Computed values

Calculations on AcSCl (Pnma) with HSE06 yield a calculated minimum direct band gap of 4.27 eV and a calculated band gap with SOC of 4.09 eV.
Calculations on Na23In(CN2)12 (Cm) with r2SCAN yield an E<sub>form</sub> of -0.54 eV atom⁻¹.
With r2SCAN+U, we obtain for Cr<sub>8</sub>PaSn<sub>8</sub>As<sub>7</sub>O<sub>48</sub> (Cmm2) a bulk modulus B<sub>0</sub> of 219 GPa.
With r2SCAN, we obtain for the fcc lanthanum metal(111) surface a work function Φ of 3.23 eV. Experiment gives La (A3 (hexagonal), P63/mmc) a work function of 3.3 eV (thermionic emission).
Calculations on Ba<sub>4</sub>PtO<sub>6</sub> (R-3c) with HSE06 yield a calculated energy gap of 3.39 eV.
With r2SCAN, we obtain for ZnInSbTe (Pmn2<sub>1</sub>) a volume per atom of 31.9 Å3/atom.
With r2SCAN, we obtain for ScAg2Al5 (Pmma) a volume per atom of 16.8 Å3/atom.
Calculations on Cd<sub>2</sub>Ni(BF<sub>4</sub>)<sub>2</sub>F<sub>6</sub> (P-3) with r2SCAN+rVV10 yield a ρ<sub>calc</sub> of 4.20 g/cm³, an energy relative to competing phases of 21 meV per atom and an E<sub>coh</sub> per atom of 4.24 eV atom⁻¹.
With HSE06+D3, we obtain for Be<sub>2</sub>AuAlTe<sub>4</sub> (I-42m) an E<sub>form</sub> of -0.34 eV atom⁻¹.
With r2SCAN+U, we obtain for ZnCoVO4 (Imma) a calculated minimum direct band gap of 1.31 eV.
With r2SCAN+rVV10, against HSE06's band edges, we obtain for the point defect H<sub>i</sub> in InAlSb<sub>2</sub> (Pna2<sub>1</sub>) a donor ionization energy of 0.84 eV, an acceptor ionisation energy (E<sub>A</sub> − E<sub>V</sub>) of 0.38 eV, a min(E<sub>T</sub> − E<sub>V</sub>, E<sub>C</sub> − E<sub>T</sub>) for the deepest defect level of 0.38 eV and a defect formation energy of interstitial hydrogen in the +1 charge state for E<sub>F</sub> at the top of the valence band of 1.49 eV.
With r2SCAN, we obtain for Y<sub>2</sub>Th<sub>2</sub>UO<sub>10</sub> (R-3m) a ρ<sub>calc</sub> of 8.49 g/cm³, an energy relative to competing phases of 23 meV per atom and an E<sub>coh</sub> per atom of 7.50 eV atom⁻¹.